DFT results

We ran r2SCAN+rVV10 on tetragonal MgFe₃Cu₂Al₄ in P4/mmm (ISPIN = 1) and found that its calculated E_gap is 0.00 eV.
When monoclinic NaFe₄Sb₁₂ in P2/m is calculated with r²SCAN, the enthalpy of formation is 0.15 eV/atom.
When a (100) slab of orthorhombic H₆B₈O₁₅ in Aem2 is calculated with r2SCAN+rVV10, the surface energy γ is 0.48 J/m².
When orthorhombic Cr₃ZnB in Cmcm is calculated with r²SCAN, the crystallographic density D_x is 6.82 g/cm³, the E_compound − E_competing phases is 113 meV atom⁻¹, the cohesive energy per atom is 3.71 eV/atom and the Fermi-level density of states is 0.35 per eV per atom.